DFT results

HSE06 run on a Ge dangling bond (backed by two Si and one Ge) with added OH near the interface of SiO2 on relaxed Si0.5Ge0.5(001), 0.5 Å into the Si0.5Ge0.5 from interface 2 (remark: one site in one model; shallow levels aren't counted; a lower structure may be missing) finished: stable charge across the gap of Si0.5Ge0.5 = 0.00 e